In$_2$GaTe$_3$(100) surface [Immm] (6.5 Å film) was studied in r2SCAN meta-GGA (remark: doubtful: it includes the strain energy of another functional's geometry), where its surface energy σ equals 0.40 J/m².
Within PET-OMat-S (machine-learned potential), β-tin nitride(0001) surface (5.2 Å film) is found to have a surface energy σ of 1.54 J/m².